First-principles data

product complex for the gas-phase ligand-exchange reaction TiI4 + Ga(CH3)3 → Ti(CH3)I3 + Ga(CH3)2I, singlet by r2SCAN-D4//ωB97X-D3(BJ) (remark: not checked against measurements) -> H(298 K) − ΣH(free reactants, 298 K) -25.4 kJ/mol
otherwise H-passivated Ge(001)-2×1 surface, reaction SiH2Cl2(g) → SiH2Cl* + Cl* (dissociative adsorption; SiH2Cl goes to the Ge atom and Cl to the B atom) at the two atoms of one dimer (bare Ge and bare B), 2.56 nm² cell by rev-vdW-DF2//r2SCAN+rVV10 (remark: r2SCAN+rVV10 missed its lab check on barriers) -> ΔE‡ (from the adsorbed state) 0.38 eV, ΔE‡ measured from the infinitely separated reactants 0.04 eV, energetic span of the reaction path (largest rise from any state to a later one) 0.38 eV
Si-rich hydrogenated amorphous silicon nitride (a-SiN:H, 13 at.% H, Si52N56H16 supercell), reaction Si-H + HCl → Si-Cl + H2 of one molecule with one Si-H bond, at one 1.49 Å bond picked as typical, with the attacked Si bonded to 1 H, 1 N and 2 Si, and the leaving H to 1 Si by r2SCAN+rVV10 (remark: this method missed its lab check on reaction energies; the glass is a bond-switching model) -> change in Gibbs free energy for reaction plus byproduct release to the gas at 1 bar per gaseous species and 25 °C -0.19 eV, change in Gibbs free energy for reaction plus byproduct release to the gas at 1 bar per gaseous species and 400 °C -0.09 eV, change in Gibbs free energy for reaction plus byproduct release to the gas at 1 bar per gaseous species and 900 °C 0.03 eV
bare α-quartz SiO2(0001), closed by siloxane bridges, etch step (*O)2SiF2 + HF(g) + NH3(g) → (*O)SiF3 + *OH + NH3(g) (HF breaking the Si-O back bond, with NH3 as the proton's relay; once the site has reacted with 2 HF), 1.44 nm² cell by HSE06-D3(BJ)//r2SCAN+rVV10 with a CCSD(T) cluster correction (remark: r2SCAN+rVV10 missed its lab check on barriers; a barrierless path may exist; a higher saddle may lie on the way; the saddle covers only a later part of the step; the saddle covers only part of the step) -> E_a,rev (from adsorbed products) 0.12 eV
rearranged fluorinated (-111)-oriented monoclinic HfO2 surface with F, after adsorption of 6.1 × 10¹⁴ HF molecules/cm², 1.31 nm² cell by r2SCAN+rVV10 (remark: a rebuilt layer, which a real surface needn't reach; from a provisional projection) -> mean ICOHP per H–O bond, added H with 1 O neighbours -8.61 eV, average H–O ICOBI of added H atoms coordinated to 1 O 0.67
β-Si3N4(0001) with 6.0 F and 6.0 NH per nm², Cl atom (bonded to Hf; one of 4 alike) of intact adsorbed HfCl4, coverage 0.67 per nm² by r2SCAN ΔSCF on r2SCAN+rVV10 geometries (remark: its lab check passed, but had no case like this) -> Cl 2p3/2 binding energy (referenced to the vacuum level of the adsorbate-free surface, calibrated to one measured line) 204.71 eV
m-ZrO2, N interstitial defect, net spin 1 μB at charge 0 and 0 μB at charge -1, in a metastable form at charge 0 by DFT-HSE06 (remark: one charge is never the lowest (negative U); such energies were too low in their lab check) -> vertical emission energy for radiative electron capture at charge state 0 1.27 eV, vertical electron photoionization energy of the defect in charge state -1 4.31 eV
Zn-doped GaAlAs2 (P-4m2, 6.25% of Ga sites substituted, 6.8×10²⁰ cm⁻³), ordered alloy, periodic array of neutral dopants, at the undoped r2SCAN lattice, no spin-orbit coupling by LAK on r2SCAN geometries (remark: not checked against measurements) -> band velocity at the Fermi surface normalized to the undoped band's (corrected for the dopant array's band folding) 0.98, band-unfolding weight on the Fermi surface 94 %, Zn-projected weight of the band at E_F 3.0 %, percentage contribution of the replaced atom to the undoped band at the Fermi level 0.9 %
reaction Ni(acac)2* → Ni(CH3C(O)CHC(CH2)O)(acac)* + H* on Ni/Si-terminated NiSi(111) precovered with 5.2 Cl per nm², 1.54 nm² cell, acac: acetylacetonate by harmonic transition-state theory on rev-vdW-DF2 (remark: this method missed its lab check on clean surfaces' barriers; the layer rearranges into a higher form than its reference, and a lower one may exist; the search may have missed a lower arrangement of the layer; may be too fast, as any rise to the separated fragments isn't counted) -> log10 k_fwd (s⁻¹) at 200 °C 0.5, log10 k_fwd (s⁻¹) at 300 °C 2.6, log10 k_fwd (s⁻¹) at 400 °C 4.1
diamond cubic Si, As-Si pair (As_Si–Si_i), net spin 1 μB at charge 0 and 0 μB at charge -1 by HISS (remark: it has rearranged away from the named sites; such values missed their lab check) -> E(q = 0, R_eq of q = -1) − E(q = 0, R_eq of q = 0) 0.16 eV, Huang–Rhys S of the final charge state 0 after a vertical transition at the geometry of charge state -1 15, effective phonon energy ħΩ in charge state 0, along the 0/-1 configuration coordinate 11 meV, E(q = -1, R_eq of q = 0) − E(q = -1, R_eq of q = -1) 0.12 eV, Huang–Rhys S of the final charge state -1 after a vertical transition at the geometry of charge state 0 12, effective phonon energy ħΩ in charge state -1, along the 0/-1 configuration coordinate 10 meV
an S vacancy with added Cl near the interface of amorphous HfO2 on monolayer WS2, 1.5 Å into the monolayer WS2 from interface 1 by HSE06+D3(BJ) (remark: one site in one model; its depth differs with its charge) -> net spin magnetic moment in charge state -2 1 Bohr magnetons, nearest-neighbor distance of the Cl atom, to Hf, charge state -2 2.510 Å, atomic charge of Cl in the intrinsic atomic orbital basis, charge state -2 -0.48 e, Hirshfeld spin on the main spin-bearing atom, W, q = -2 0.45 Bohr magnetons
hydroxylated hexagonal La2O3(0001), with 10.0 OH per nm², C atom (bonded to H, O and 2 C) of intact adsorbed iPrOH, coverage 0.83 per nm² by r2SCAN on r2SCAN+rVV10 geometries (remark: one of several forms of this termination; the surface is metastable, as it has a lower form) -> ground-state Bader charge of C 0.58 e
HfO2 on (001) silicon, Si dangling bond (backed by two Si and one O) with added NH2 (charge 0; 0.4 Å into the amorphous HfO2 from the interface; nearest its centre are N at 0.3 Å, H at 1.0 Å and H at 1.1 Å) in a stack by PBEsol on HSE06 geometries (remark: atoms' shifts narrowly missed their lab check; one small model of the interface) -> defect-induced ΔE_B(O 1s) (initial state, one atom 3.2 Å from the defect center, higher of 2 distinct values there) 0.02 eV, average initial-state O 1s BE shift due to the defect for 2 atoms 3.4 Å from its center 0.01 eV, defect-induced initial-state Hf 4f core-level shift for one atom 3.4 Å from the defect center 0.04 eV, defect-induced initial-state O 1s core-level shift for one atom 3.5 Å from the defect center 0.01 eV, defect-induced initial-state Hf 4f core-level shift for one atom 3.6 Å from the defect center 0.10 eV, defect-induced initial-state O 1s core-level shift for one atom 3.7 Å from the defect center 0.02 eV
4H-SiC (P63mc) with O on 6.25% of the Si sites (3.0×10²¹ cm⁻³), periodic array of neutral dopants, site beside 4 C (quasi-cubic), at the undoped r2SCAN lattice, site symmetry m, no spin-orbit coupling by HSE06 on r2SCAN geometries (remark: not checked against measurements) -> calculated undoped host band gap 3.137 eV
reaction Si3H8* → SiH3SiH2* + SiH3* on Ni-terminated δ-Ni2Si(100) (axes b < a < c) precovered with 13.4 Si per nm², 1.05 nm² cell by rev-vdW-DF2 (remark: not checked against measurements; the surface itself rearranges) -> ΔE_rxn (species adsorbed separately) -1.51 eV
In-Ga-Zn oxide (amorphous, 1:1:2 metal atomic ratio), O atom (bonded to 1 In and 2 Ga; 3.57 Å from the defect) at an O vacancy with one H 2.4 Å away (charge -1; as H on metal; the missing O was bonded to 1 In, 1 Ga and 2 Zn; the metals nearest to the vacant site are Zn at 1.5 Å, Zn at 1.6 Å, In at 2.0 Å, Ga at 3.0 Å and Ga at 3.6 Å) by DFT-r2SCAN (remark: such values missed their lab check; a learned potential made the glass; it may ionize in a larger cell; metals trap two of the electrons, and in HSE06 such forms are almost never as stable as charge +1; includes a lasting rearrangement of the glass) -> ¹⁷O QCC (C_Q) 4.08 MHz, asymmetry parameter η of the electric field gradient tensor 0.84